Simulation summary

When a (110)-oriented film of intermetallic LaAu2 (about 8 Å thick) is calculated with r2SCAN meta-GGA, the density of states within about 0.2 eV of the Fermi level is 0.725 states/eV per atom.
We ran DFT (PBEsol) on the (100) surface of SrIrBN in P4/nmm (13.1 Å film) and found that its density of states within about 0.2 eV of the Fermi level is 0.488 states/eV per atom.
We ran DFT-LDA on intermetallic Nb8Fe in Fmmm, no. 69 and found that its density of states within about 0.2 eV of the Fermi level is 1.011 states/eV per atom.
When a (001)-oriented film of intermetallic LaSn (about 13 Å thick) is calculated with DFT (PBEsol), the density of states within about 0.2 eV of the Fermi level is 0.860 states/eV per atom.
We ran DFT (PBEsol) on the (010) iron pernitride surface in Pnnm, no. 58 (6.8 Å film) and found that its density of states within about 0.2 eV of the Fermi level is 0.783 states/eV per atom.
We ran DFT-LDA on V2Te3 (vanadium telluride) in C2/m, no. 12 and found that its density of states within about 0.2 eV of the Fermi level is 0.645 states/eV per atom.
We ran r2SCAN+rVV10 on the (110) intermetallic CoCu3Al4 surface in P4/mmm, no. 123 (4.1 Å film) and found that its density of states within about 0.2 eV of the Fermi level is 0.275 states/eV per atom and its largest spin moment on one atom is 1.331 μB.
We ran r2SCAN meta-GGA on the (010) surface of Ni5Si (nickel silicide) in Cmmm, no. 65 (10.2 Å film) and found that its density of states within about 0.2 eV of the Fermi level is 0.857 states/eV per atom and its largest spin moment on one atom is 0.466 μB.
When the (100) intermetallic TaRh2Zn surface in I4/mmm, no. 139 (4.1 Å film) is calculated with WC, the density of states within about 0.2 eV of the Fermi level is 0.801 states/eV per atom.
We ran r2SCAN+SOC on the (11-20) surface of Ti2GaC (titanium gallium carbide) in R-3m, no. 166 (4.6 Å film) and found that its density of states within about 0.2 eV of the Fermi level is 0.703 states/eV per atom.
When the (0001) intermetallic Cu2Sn3 surface in P63/mmc, no. 194 (12.6 Å film) is calculated with BEEF-vdW, the density of states within about 0.2 eV of the Fermi level is 0.530 states/eV per atom.
When Sc3RuPd2 in P4/mmm is calculated with vdW-DF3-opt2, the density of states within about 0.2 eV of the Fermi level is 0.530 states/eV per atom.
We ran HISS on a (001)-oriented film of intermetallic Fe3Co4 (about 10 Å thick ({100} on the underlying cubic axes), with Pd for the outermost Co) and found that its density of states within about 0.2 eV of the Fermi level is 0.258 states/eV per atom, its spin polarisation near the Fermi level is -24.21 % and its largest spin moment on one atom is 3.553 μB.
We ran r2SCAN+SOC on the (110) intermetallic YPtPdIn surface in F-43m, no. 216 (9.5 Å film) and found that its density of states within about 0.2 eV of the Fermi level is 0.494 states/eV per atom.
We ran r2SCAN meta-GGA on the (11-20) intermetallic Ag4Cu3Al surface in R3m, no. 160 (4.2 Å film) and found that its density of states within about 0.2 eV of the Fermi level is 0.413 states/eV per atom.
We ran rMS-RPBEl on Mg2IrZn2 in C2/c and found that its density of states within about 0.2 eV of the Fermi level is 0.372 states/eV per atom.
When C40 tantalum disilicide is calculated with DFT-LDA, the density of states within about 0.2 eV of the Fermi level is 0.330 states/eV per atom.
We ran HISS on the (001) intermetallic YScIr surface in Pnma, no. 62 (12.8 Å film) and found that its density of states within about 0.2 eV of the Fermi level is 0.677 states/eV per atom.
When the (100) intermetallic SrPdAuSn2 surface in P4/nmm, no. 129 (4.7 Å film) is calculated with HSEsol (remark: doubtful), the density of states within about 0.2 eV of the Fermi level is 0.556 states/eV per atom.
When the (0001) surface of PdCu3 in P63/mmc (8.4 Å film) is calculated with HISS (remark: doubtful), the density of states within about 0.2 eV of the Fermi level is 0.227 states/eV per atom.
When the (100) surface of LaRhPdGa2 in P4/nmm (6.5 Å film) is calculated with DFT (PBEsol), the density of states within about 0.2 eV of the Fermi level is 0.744 states/eV per atom.
When Ti2InN (titanium indium nitride) in R3m, no. 160 is calculated with HISS, the density of states within about 0.2 eV of the Fermi level is 0.399 states/eV per atom and the mean Fermi velocity is 4.097 10⁵ m/s.
When the (110) intermetallic Sr3YZn4 surface in P4/mmm, no. 123 (10.6 Å film) is calculated with HSE06 hybrid DFT, the density of states within about 0.2 eV of the Fermi level is 0.692 states/eV per atom.
We ran HSE06 hybrid DFT on Rh3BSn in I4/mcm, no. 140 and found that its density of states within about 0.2 eV of the Fermi level is 0.246 states/eV per atom.